Calculated properties

TaVGa [Imma], -1% biaxial strain in the (100) plane by r²SCAN → longest V bond length in the first coordination shell 2.518 Å, perpendicular strain ε$_⊥$ along the (100) normal 0.880 %